Calculated properties

HSE06+BSE predicts that the (010) surface of CuGeNO [Pmc21] (6.7 Å film) has a binding energy E$_b$ of the lowest-energy direct exciton of 1.052 eV and a lowest bright exciton energy of 1.343 eV.
HSE06 gives Ru2ZnO6 [P42/mnm] (remark: doubtful: it includes the strain energy of another functional's geometry) a ΔH$_f$ of -0.9 eV/atom.